Calculated properties

DFT-PBEsol gives monoclinic LaY3Lu4O12 (Pm, No. 6) an average distance d_avg from La to the 8 nearest atoms of 2.622 Å and an average distance d_avg from Y to the 8 nearest atoms of 2.536 Å.

DFT-r2SCAN gives orthorhombic SrLa2Mg3Pd6Hg3 (F222, No. 22) an average distance d_avg from La to the 8 nearest atoms of 3.198 Å.

DFT-PBEsol predicts that La3YLu4O12 (Pm) has an average distance d_avg from La to the 8 nearest atoms of 2.635 Å and an average distance d_avg from Y to the 8 nearest atoms of 2.545 Å.